Calculations on Ta3V3Si2Ge (P-6) with r²SCAN yield an average volume per atom of 14.9 Å³/atom.
Calculations on the (110) surface of Zr4Zn3Al (P4/mmm) (10.8 Å film) with PBEsol yield a vacuum work function of 3.90 eV.
With HISS+SOC, we obtain for the (010) surface plane of Ca2CdSb2 (calcium cadmium antimonide) (Pnma, #62) (4.6 Å thick film) (remark: doubtful: it includes the strain energy of another functional's geometry) a specific surface energy of 0.72 J m-2.
With LDA, we obtain for Zr3CrO (Cmcm) a density of states within about 0.4 eV of the Fermi energy of 0.951 states/eV per atom.